Simulation summary

Formula, Space group, Theory, Remark, Mean atomic volume [Å3/atom]
GaPd₆Zr, "Amm2, orthorhombic", DFT (PBEsol), doubtful: it relaxed to a cell whose proportions differ from the given one's by over 8%, 15.0